Simulation summary

With r²SCAN, we obtain for Ca4Au3Ge (space group I4/mmm, tetragonal) a Ge NQCC (absolute value) of 12.3 MHz and a highest nuclear quadrupole resonance frequency of germanium of 2.05 MHz.
With r²SCAN, we obtain for HfTi2Ni2Pd2As4 (space group Pm, monoclinic) a Vzz(Hf) of 11.2 ×10²¹ V/m², a (Vxx − Vyy)/Vzz at the Hf site of 0.82, a Hf NQCC (absolute value) of 909 MHz and a highest nuclear quadrupole resonance frequency of hafnium of 181 MHz.
Calculations on K3BiZn2O6 (space group C2/m, monoclinic) with r²SCAN yield a m* of holes at 6° from the a-axis of 1.5 m0, a hole effective mass along [010] of 3.0 m0 and a hole effective mass at 6° from the normal to the ab plane of 11 m0.
Calculations on CsK2OCl (space group P4/mmm) with HSE06 yield a theoretical band gap of 1.7 eV.
With r²SCAN, we obtain for Ti2RhAu (space group P4/mmm) an E_f of -0.6 eV atom⁻¹.
With r²SCAN, we obtain for Ba3BiRh2O9 (space group P-3m1, trigonal) a Rh spin moment magnitude (with SOC) of 0.75 Bohr magnetons and a net spin magnetisation including spin-orbit coupling of 2.96 μB per formula unit.
Calculations on CaLaCoFeO6 (space group Pc, monoclinic) with r2SCAN+U yield a bulk modulus of 178 GPa.
Calculations on C11H8FeN4O7 (space group P-1, triclinic) with r2SCAN+rVV10 yield a dNN(O–H) of 0.97 angstrom, a dNN(C–N) of 1.16 angstrom, a dNN(C–O) of 1.23 angstrom, a nearest-neighbour spacing d(C–C) of 1.39 angstrom and a dNN(Fe–N) of 2.02 angstrom.